adsorbate-free Ru(0001), surface Ru atom (bonded to H and 9 Ru, and to C of the adsorbate; level with the adsorbate-free surface's top heavy atom) beside intact adsorbed Mo(NtBu)2(NMe2)2, adsorbed at a surface density of 0.63 × 10¹⁴ per cm²; r2SCAN on r2SCAN+rVV10 geometries (remark: partly dissociated, with a bond stretched by over 18%); Bader charge of Ru (ground state) 0.04 e; Bader charge of Ru (with the core hole, counting its charge) -0.24 e